Calculated properties

Calculations on Ru₂SrRbO₈ [C2/m, no. 12] with r2SCAN yield a Drude plasma frequency of 0.51 eV, a vF,rms of 0.65 ×10⁵ m/s, an electrical resistivity times electron MFP of 135 ×10⁻¹⁶ Ω m², a plasma frequency along the direction where it is lowest of 0.41 eV, an ωp,max of 0.59 eV and a figure of merit ρλ along the optimal transport axis of 119 ×10⁻¹⁶ Ω m².